Calculated properties

Formula; Space group; Theory; V/N [Å3/atom]
NiBa2H6; Cmce; r²SCAN; 13.7